DFT results

VRuFe2 (P4/mmm) was studied in revTPSS (remark: doubtful), where its volume per atom equals 11.8 Å3/atom.
IrSbTe (P21/c) was studied in SCAN, where its calculated VBM–CBM gap equals 0.00 eV.
Ag3BiSe4 (C2/m) was studied in PET-OMAD-S (machine-learned potential), where its volume per atom equals 22.2 Å3/atom.
Na3LiSe4 (Amm2) was studied in HSE06, where its formation enthalpy equals -0.87 eV per atom.
Within HSE06, IrCoRhAl4 (Amm2) is found to have a volume per atom of 14.0 Å3/atom.
Pb2SnTiO6 (R3m) was studied in SCAN (remark: doubtful: it includes the strain energy of another functional's geometry), where its energy difference ΔE with respect to the Fm-3m phase equals -13.96 meV per atom.
Within vdW-DF2, SmSeF (P4/nmm) is found to have a mean density of states in a window of roughly ±0.2 eV centred on E_F of 1.975 states/eV per atom, an electron spin polarization in an energy window around E_F of 90.46 % and a largest on-site spin moment of 5.152 μB.
Within vdW-DF2, KPrS2 (R-3m) (+1.6% biaxial strain in the (0001) plane, other dimensions held) is found to have an electron spin polarization in an energy window around E_F of 100 % and a largest on-site spin moment of 1.914 μB.